DFT results

tetragonal Sc2TiZn (P4/mmm, #123) by HSE06 => K0 79 GPa
TaNb2C3 (P4/nmm) by PET-OMat-S (machine-learned potential) => K0 295 GPa
orthorhombic YAgTe2 (P212121, #19) by PET-OMat-S (machine-learned potential) => K0 38 GPa
Mg4InNbO8 (F-43m) by PBEsol => K0 135 GPa
rhombohedral Ru2AlCu (R-3m, #166) by PET-OMat-S (machine-learned potential) => K0 195 GPa
tetragonal ScZr2Zn (I-4m2, #119) by PET-OMAD-S (machine-learned potential) (remark: doubtful: the cell is unstable against strain in DFT) => K0 78 GPa
monoclinic VAsP (C2/m, #12) by PBEsol => K0 147 GPa
monoclinic ordered Ba0.25Sr0.25Ca0.5AuAg (C2/m, #12) by PET-OMat-S (machine-learned potential) => K0 45 GPa
hexagonal LiBa2CuP2 (P-6m2, #187) by PET-MAD-S 1.6+D3(BJ) (machine-learned potential) => K0 52 GPa
monoclinic Pt2AgAu (P2/m, #10) by SevenNet-0 (machine-learned potential) => K0 173 GPa
TiMo2Cr (P4/mmm) by HSE06 => K0 227 GPa
tetragonal WTaMoRu (P4mm, #99) by SevenNet-l3i5 (machine-learned potential) => K0 265 GPa
tetragonal LiBaAlSb2 (I-4m2, #119) by PET-OMat-S (machine-learned potential) => K0 36 GPa
BaCaIrAgN (Imma) by MACE-MPA-0 (machine-learned potential) => K0 51 GPa
BaVAsO6 (P312) by PET-OMAD-S (machine-learned potential) => K0 100 GPa
cubic MgTiF6 (Fm-3m, #225) by PET-MAD-S 1.6+D3(BJ) (machine-learned potential) => K0 83 GPa
tetragonal Ti2W2N3 (I4/mmm, #139) by PBEsol => K0 331 GPa
tetragonal Ti2SiAsTe2 (P-4m2, #115) by rVV10 => K0 50 GPa
trigonal In5AlAs2Sb4 (P3m1, #156) by PBEsol => K0 48 GPa
CrMoNi8 (P4/m) by PBEsol => K0 252 GPa
rhombohedral AgSbF6 (R-3, #148) by PBEsol => K0 4 GPa
rhombohedral Mg3Ga2O6 (R3m, #160) by PBEsol => K0 151 GPa
tetragonal LaCo2PbSi (I4mm, #107) by PBEsol => K0 103 GPa
rhombohedral SbInF6 (R-3, #148) by PET-MAD-S 1.6+D3(BJ) (machine-learned potential) => K0 22 GPa